DFT results

r²SCAN predicts that tantalum impurity atoms dissolved in vanadium nitride V₂N (P-31m, No. 162) (Δμi ≤ 0 and vacancy E_f ≥ 0 as the only bounds on the rich limits, no limits from other compounds) (remark: this method missed its lab check) has an equilibrium activation energy of diffusion by V vacancies, from its most stable site (V-rich) of 5.33 eV and an equilibrium activation energy of diffusion by V vacancies, from its most stable site (N-rich) of 3.68 eV.
PBEsol on r2SCAN geometries gives sodium impurity atoms dissolved in vanadium nitride VN (P-6m2, No. 187) (Δμi ≤ 0 and vacancy E_f ≥ 0 as the only bounds on the rich limits, no limits from other compounds) (remark: the same calculation in r2SCAN missed its lab check; a structure wasn't relaxed in its final electronic state; this route is in doubt) an equilibrium activation energy of diffusion by V vacancies, from its most stable site (V-rich) of 6.96 eV and an equilibrium activation energy of diffusion by V vacancies, from its most stable site (N-rich) of 4.20 eV.